Calculations on InP in #216 (constant hydrostatic P = 4 GPa, tension ∥ [111], other σij relaxed, σ and ε referenced to the state under P alone) with r2SCAN yield a length of the most stretched In–P bond at 0% tensile strain of 2.513 Å, a length of the most stretched In–P bond at 1% tensile strain of 2.523 Å, a length of the most stretched In–P bond at 2.5% tensile strain of 2.538 Å, a length of the most stretched In–P bond at 5% tensile strain of 2.567 Å, a length of the most stretched In–P bond at 7.5% tensile strain of 2.605 Å and a length of the most stretched In–P bond at 10% tensile strain of 2.648 Å.